G₀W₀@r2SCAN gives C₁₈S₂F₁₀ (P1̄, No. 2) a calculated minimum direct band gap (G0W0+SOC) of 4.05 eV and a calculated G0W0+SOC direct–fundamental gap difference of 0.00 eV.
G₀W₀@r2SCAN gives ScAlO3 perovskite (Pnma) a calculated minimum direct band gap (G0W0+SOC) of 7.84 eV and a calculated G0W0+SOC direct–fundamental gap difference of 0.15 eV.
G₀W₀@r2SCAN gives CF₄ (C2/c, No. 15) a calculated minimum direct band gap (G0W0+SOC) of 15.67 eV and a calculated G0W0+SOC direct–fundamental gap difference of 0.08 eV.
G₀W₀@r2SCAN predicts that P₂S₃ (C2/m, No. 12) has a calculated minimum direct band gap (G0W0+SOC) of 1.21 eV and a calculated G0W0+SOC direct–fundamental gap difference of 0.51 eV.
G₀W₀@r2SCAN gives Al₂Si₂O₇ (C2/c, No. 15) a calculated minimum direct band gap (G0W0+SOC) of 8.88 eV and a calculated G0W0+SOC direct–fundamental gap difference of 0.00 eV.
G₀W₀@r2SCAN (with r2SCAN's spin-orbit coupling added) predicts that monoclinic Ca₂Nb₂O₇ has a calculated minimum direct band gap (G0W0+SOC) of 5.10 eV and a calculated G0W0+SOC direct–fundamental gap difference of 0.00 eV.
G₀W₀@r2SCAN predicts that Sc3Al5O12 (Ia-3d) has a calculated minimum direct band gap (G0W0+SOC) of 7.05 eV and a calculated G0W0+SOC direct–fundamental gap difference of 0.04 eV.
G₀W₀@r2SCAN (with r2SCAN's spin-orbit coupling added) gives Cd₃Se₂S (P3m1, No. 156) a calculated minimum direct band gap (G0W0+SOC) of 1.70 eV and a calculated G0W0+SOC direct–fundamental gap difference of 0.00 eV.
G₀W₀@r2SCAN (with r2SCAN's spin-orbit coupling added) predicts that cubic BAs (F4̄3m, No. 216) has a calculated minimum direct band gap (G0W0+SOC) of 4.10 eV and a calculated G0W0+SOC direct–fundamental gap difference of 2.10 eV.
G₀W₀@r2SCAN (with r2SCAN's spin-orbit coupling added) gives BaLa₂O₄ (Pnma, No. 62) a calculated minimum direct band gap (G0W0+SOC) of 5.11 eV and a calculated G0W0+SOC direct–fundamental gap difference of 0.09 eV.
G₀W₀@r2SCAN (with r2SCAN's spin-orbit coupling added) predicts that ZnBe₃Te₄ (I4̄2m, No. 121) has a calculated minimum direct band gap (G0W0+SOC) of 2.89 eV and a calculated G0W0+SOC direct–fundamental gap difference of 0.00 eV.
G₀W₀@r2SCAN (with r2SCAN's spin-orbit coupling added) predicts that P₂Br₄ (P1̄, No. 2) has a calculated minimum direct band gap (G0W0+SOC) of 4.17 eV and a calculated G0W0+SOC direct–fundamental gap difference of 0.07 eV.
G₀W₀@r2SCAN (with r2SCAN's spin-orbit coupling added) predicts that Bi₂OSe₂ (P4/nmm, No. 129) has a calculated minimum direct band gap (G0W0+SOC) of 0.67 eV and a calculated G0W0+SOC direct–fundamental gap difference of 0.00 eV.
G₀W₀@r2SCAN (with r2SCAN's spin-orbit coupling added) gives double perovskite Ba₂ScNbO₆ a calculated minimum direct band gap (G0W0+SOC) of 4.61 eV and a calculated G0W0+SOC direct–fundamental gap difference of 0.00 eV.
G₀W₀@r2SCAN (with r2SCAN's spin-orbit coupling added) gives Ca3Hf2O7 (Cmcm) a calculated minimum direct band gap (G0W0+SOC) of 6.23 eV and a calculated G0W0+SOC direct–fundamental gap difference of 0.00 eV.
G₀W₀@r2SCAN (with r2SCAN's spin-orbit coupling added) gives InAsS₃ (Cmc2₁, No. 36) a calculated minimum direct band gap (G0W0+SOC) of 2.07 eV and a calculated G0W0+SOC direct–fundamental gap difference of 0.55 eV.